DFT results

* initially bare Si0.5Ge0.5(100), with buckled dimers (p(2×2)), after adsorbing 3.3 HCl per nm², 1.23 nm² cell: r2SCAN+rVV10 (remark: from a provisional projection; one random arrangement of the alloy) mean ICOHP of the intact back bonds to Ge, Si before the modification (surface Ge bonded to 1 H of the added atoms) -4.74 eV, mean ICOHP of the intact back bonds to Ge, Si after the modification (surface Ge bonded to 1 H of the added atoms) -5.14 eV